Within r²SCAN, tetragonal SnLiKN2 [P-4m2] (-1% equibiaxial strain in (100)) is found to have an effective mass of electrons of 0.22 m0.